Calculated properties

compound & symmetry & method & calculated direct gap E$_g$^dir [eV] \\
\hline
AgSnF8 & C2/m & GGA-PBE & 0.13 \\